## Fe3CoSi4 [R3]
MACE-MPA-0 (machine-learned potential) results
lowest optical phonon at the zone centre (negative if imaginary): 175.2 cm⁻¹